amorphous HfO$_2$ with 6.7×10¹⁴ OH/cm², tetrakis(ethylmethylamido)hafnium adsorbed on a full inhibitor layer of butanethiol (bound by BuSH + OH* → C4H9S* + H2O; 3.3 per nm²), lateral cell area 1.19 nm², under 10 Pa of gas | transition-state theory on HSE06-D3(BJ)//r²SCAN+rVV10 (remark: not checked against measurements; one patch of a glass that a learned potential made; with estimated vibrations) | lg θ$_{eq}$ for molecular adsorption at 250 °C, with no reactions considered -8.8
amorphous Si$_3$N$_4$ with 4.3×10¹⁴ cm⁻² NH$_2$ and 4.3×10¹⁴ cm⁻² NH, bis(ethylcyclopentadienyl)ruthenium adsorbed on a full inhibitor layer of dichlorodimethylsilane (bound by SiMe2Cl2 + H* → SiC2H6Cl* + HCl; 2.6 per nm²), less one molecule per cell,, lateral cell area 1.16 nm², under 10 Pa of gas | transition-state theory on HSE06-D3(BJ)//r²SCAN+rVV10 (remark: not checked against measurements; one patch of a glass that a learned potential made; the slab has a lower form; with estimated vibrations) | lg θ$_{eq}$ for molecular adsorption at 250 °C, with no reactions considered -5.5
amorphous SiO$_2$ with 4.1×10¹⁴ OH/cm², (2,4-dimethylpentadienyl)(ethylcyclopentadienyl)ruthenium adsorbed on a full inhibitor layer of bis(dimethylamino)dimethylsilane (bound by SiMe2(NMe2)2 + H* → SiC4H12N* + C2H7N; 2.1 per nm²), less one molecule per cell,, lateral cell area 1.45 nm², under 10 Pa of gas | transition-state theory on rev-vdW-DF2//r²SCAN+rVV10 (remark: not checked against measurements; one patch of a glass that a learned potential made; the reference layer relaxed to a lower form; the slab has a lower form; with estimated vibrations) | lg θ$_{eq}$ for molecular adsorption at 250 °C, with no reactions considered -8.1
bare W(110) surface, Mo(CO)6 adsorbed on a full inhibitor layer of 3-hexyne (bound by hexyne → C6H9* + ½ H2; 3.4 per nm²), lateral cell area 1.48 nm², under 10 Pa of gas | transition-state theory on optB88-vdW//r²SCAN+rVV10 (remark: not checked against measurements; with estimated vibrations) | lg θ$_{eq}$ for molecular adsorption at 250 °C, with no reactions considered -8.1
hydroxylated m-ZrO$_2$($\bar{1}$11), bridging OH coverage 4.5 nm⁻², bis(ethylcyclopentadienyl)ruthenium adsorbed on a full inhibitor layer of acetylacetone (enol) (bound by Hacac + OH* → C5H7O2* + H2O; 3.0 per nm²), less one molecule per cell,, lateral cell area 1.33 nm², under 10 Pa of gas | transition-state theory on optB88-vdW//r²SCAN+rVV10 (remark: not checked against measurements; the reference layer relaxed to a lower form; with estimated vibrations) | lg θ$_{eq}$ for molecular adsorption at 250 °C, with no reactions considered -4.3
bare Cu(111), tetrakis(dimethylamido)zirconium adsorbed on a full inhibitor layer of acetylacetone (enol) (bound by Hacac → C5H7O2* + ½ H2; 2.7 per nm²), less one molecule per cell,, 1.48 nm² cell, gas at 10 Pa | transition-state theory on r²SCAN+rVV10 (remark: not checked against measurements; the inhibitors move aside, over an unknown barrier; with estimated vibrations) | lg θ$_{eq}$ for molecular adsorption at 250 °C, with no reactions considered -7.5
amorphous Al2O3 with 7.2 OH per nm², MoCl5 adsorbed on a full inhibitor layer of 1,3-diisopropylimidazol-2-ylidene (bound by IiPr → IiPr*; 0.9 per nm²), 1.11 nm² cell, gas at 10 Pa | transition-state theory on r²SCAN+rVV10 (remark: not checked against measurements; one patch of a glass that a learned potential made; the slab has a lower form; with estimated vibrations) | lg θ$_{eq}$ for molecular adsorption at 400 °C, with no reactions considered -0.6
bare Ru(0001) surface, (1-ethyl-1,4-cyclohexadiene)(ethylbenzene)ruthenium adsorbed on a full inhibitor layer of butanethiol (bound by BuSH → C4H9S* + ½ H2; 5.7 per nm²), lateral cell area 1.57 nm², under 10 Pa of gas | transition-state theory on r²SCAN+rVV10 (remark: not checked against measurements; with estimated vibrations) | lg θ$_{eq}$ for molecular adsorption at 250 °C, with no reactions considered -10.5
bare Mo(110), Mo(CO)6 adsorbed on a full inhibitor layer of HCOOH (bound by HCOOH → CHO2* + ½ H2; 7.2 per nm²), less one molecule per cell,, 1.54 nm² cell, gas at 10 Pa | transition-state theory on rev-vdW-DF2//r²SCAN+rVV10 (remark: not checked against measurements; with estimated vibrations) | lg θ$_{eq}$ for molecular adsorption at 250 °C, with no reactions considered -8.3
bare TiN(100) surface, MoOCl4 adsorbed on a full inhibitor layer of aniline (bound by aniline → C6H6N* + ½ H2; 4.5 per nm²), less one molecule per cell,, lateral cell area 1.78 nm², under 10 Pa of gas | transition-state theory on r²SCAN+rVV10 (remark: not checked against measurements; with estimated vibrations) | lg θ$_{eq}$ for molecular adsorption at 400 °C, with no reactions considered 0.0